DFT results

Q: What does DFT-PBEsol give for a platinum atom occupying a nickel lattice site (Pt_Ni) in monoclinic Sc3NiZn2 (space group C2/m) (1 out of 4)?
A: The substitutional energy is -1.63 eV.

Q: What does DFT-HSE06 give for a nitrogen atom occupying a carbon lattice site (N_C) in tetragonal Sc4CSn2 (space group I4/mmm) (1 out of 5) (remark: doubtful: it includes the strain energy of another functional's geometry)?
A: The substitutional energy is -1.89 eV.